r²SCAN run on Zn4ZrMg (P6/mmm, #191) finished: electrons per atom (filled shells, Zr 4d) = 4.1, band centre from the Fermi level (filled shells, Zr 4d) = -1.95 eV, electrons per atom (filled shells, Zn 3d) = 10, band centre from the Fermi level (filled shells, Zn 3d) = -7.47 eV
r²SCAN run on BiCmS3 (Pnma, #62) finished: electrons per atom (filled shells, S 3p) = 4.6, band centre from the valence band top (filled shells, S 3p) = -2.18 eV
r²SCAN run on AuFeSrP (P4/nmm, #129) finished: electrons per atom (filled shells, Fe 3d) = 6.8, band centre from the Fermi level (filled shells, Fe 3d) = -2.95 eV, electrons per atom (filled shells, Au 5d) = 9.8, band centre from the Fermi level (filled shells, Au 5d) = -4.61 eV, electrons per atom (filled shells, P 3p) = 4.3, band centre from the Fermi level (filled shells, P 3p) = -4.02 eV
r²SCAN+rVV10 run on AmRbPo2 (R-3m, #166) finished: electrons per atom (filled shells, Po 6p) = 4.6, band centre from the Fermi level (filled shells, Po 6p) = -1.58 eV
r²SCAN run on AlIr6Ti5 (Immm, #71) finished: electrons per atom (filled shells, Ti 3d) = 2.8, band centre from the Fermi level (filled shells, Ti 3d) = -2.71 eV, electrons per atom (filled shells, Ir 5d) = 8.0, band centre from the Fermi level (filled shells, Ir 5d) = -3.46 eV, electrons per atom (filled shells, Al 3p) = 2.5, band centre from the Fermi level (filled shells, Al 3p) = -4.32 eV
r²SCAN+rVV10 run on Li2C2N8·2H2O (P-1, #2) finished: electrons per atom (filled shells, C 2p) = 2.5, band centre from the valence band top (filled shells, C 2p) = -5.66 eV, electrons per atom (filled shells, O 2p) = 5.1, band centre from the valence band top (filled shells, O 2p) = -3.53 eV, electrons per atom (filled shells, N 2p) = 3.4, band centre from the valence band top (filled shells, N 2p) = -3.48 eV
r²SCAN run on ZrTi6Bi6 (P6/mmm) finished: electrons per atom (filled shells, Bi 6p) = 3.6, band centre from the Fermi level (filled shells, Bi 6p) = -3.69 eV
r²SCAN run on PdSc2Ge2 (C2/m, #12) finished: electrons per atom (filled shells, Sc 3d) = 1.8, band centre from the Fermi level (filled shells, Sc 3d) = -1.97 eV, electrons per atom (filled shells, Pd 4d) = 9.3, band centre from the Fermi level (filled shells, Pd 4d) = -3.85 eV, electrons per atom (filled shells, Ge 4s) = 1.4, band centre from the Fermi level (filled shells, Ge 4s) = -9.12 eV
r²SCAN run on Pd12SiBi3 (P4/mmm, #123) finished: electrons per atom (filled shells, Pd 4d) = 9.3, band centre from the Fermi level (filled shells, Pd 4d) = -3.04 eV, electrons per atom (filled shells, Si 3p) = 2.5, band centre from the Fermi level (filled shells, Si 3p) = -4.88 eV, electrons per atom (filled shells, Bi 6s) = 1.7, band centre from the Fermi level (filled shells, Bi 6s) = -11.50 eV
r²SCAN run on Al2In3F9 (R-3c, #167) finished: electrons per atom (filled shells, In 5s) = 1.8, band centre from the valence band top (filled shells, In 5s) = -0.96 eV, electrons per atom (filled shells, In 5p) = 0.4, band centre from the valence band top (filled shells, In 5p) = -3.70 eV, electrons per atom (filled shells, Al 3p) = 0.5, band centre from the valence band top (filled shells, Al 3p) = -5.33 eV
r²SCAN run on CuPd3Sr2As4 (P-4m2, #115) finished: electrons per atom (filled shells, Pd 4d) = 9.3, band centre from the Fermi level (filled shells, Pd 4d) = -3.46 eV, electrons per atom (filled shells, Cu 3d) = 9.8, band centre from the Fermi level (filled shells, Cu 3d) = -2.84 eV, electrons per atom (filled shells, As 4s) = 1.7, band centre from the Fermi level (filled shells, As 4s) = -11.18 eV
r²SCAN run on Al9Pd4Sc11 (Cmmm, #65) finished: electrons per atom (filled shells, Sc 3d) = 1.9, band centre from the Fermi level (filled shells, Sc 3d) = -1.95 eV, electrons per atom (filled shells, Pd 4d) = 9.2, band centre from the Fermi level (filled shells, Pd 4d) = -4.06 eV, electrons per atom (filled shells, Al 3p) = 2.5, band centre from the Fermi level (filled shells, Al 3p) = -2.47 eV
r²SCAN run on ZnRhLa2 (P21/m, #11) finished: electrons per atom (filled shells, Zn 3d) = 9.9, band centre from the Fermi level (filled shells, Zn 3d) = -7.28 eV
r²SCAN run on BiSc6Se3 (P21/m) finished: electrons per atom (filled shells, Se 4p) = 4.7, band centre from the Fermi level (filled shells, Se 4p) = -5.09 eV
r²SCAN run on Cr2Sb3 (C2/m) finished: electrons per atom (filled shells, Cr 3d) = 5.0, band centre from the Fermi level (filled shells, Cr 3d) = -2.09 eV, electrons per atom (filled shells, Sb 5s) = 1.7, band centre from the Fermi level (filled shells, Sb 5s) = -9.38 eV, electrons per atom (filled shells, Sb 5p) = 3.5, band centre from the Fermi level (filled shells, Sb 5p) = -2.88 eV
r²SCAN run on In5Ti2Zr (I4/mmm, #139) finished: electrons per atom (filled shells, Zr 4d) = 3.3, band centre from the Fermi level (filled shells, Zr 4d) = -1.95 eV, electrons per atom (filled shells, Ti 3d) = 3.0, band centre from the Fermi level (filled shells, Ti 3d) = -1.26 eV, electrons per atom (filled shells, In 5s) = 1.1, band centre from the Fermi level (filled shells, In 5s) = -6.07 eV